DFT results

crystal & system & theory & remark & ΔE$_r$ for forming the adsorbed products from the non-interacting reactants [eV] \\
\hline
amorphous WO3 with 4.1 OH per nm² (a model of tungsten's native oxide), carrying the product of O-H* + Mo(cht)(CO)3 → O-Mo(CO)3(cht·H)* & reaction Mo(CO)3(cht·H)* + H2 → MoH(CO)3(cht·H)* + H* (with that H on an atom that held the fragment), 1.46 nm² supercell & optB88-vdW//r2SCAN+rVV10 & not checked against measurements; a product has no bond to the surface, and might desorb; one patch of a glass that a learned potential made; other bonds change too; the precursor's own reaction is doubtful & 0.15 \\